We ran rev-vdW-DF2 on the band of the O-H stretch of weakly hydrogen-bonded OH bonded to Si (the highest in wavenumber of 3 such; one mode per cell) at the reacting site after the step Hf-O-H* + TiCl4 → Hf-O-TiCl3* + HCl (earlier: HfCl4 binds at O-H and loses Cl as HCl, then H2O replaces the grafted group's Cl with OH, releasing HCl (three times)) on α-cristobalite SiO₂(101) surface with 4.9 single silanol groups per nm² (lateral cell size 1.6 nm²) (remark: the product may have lower forms) and found that its mean length of the stretching bonds is 0.976 Å.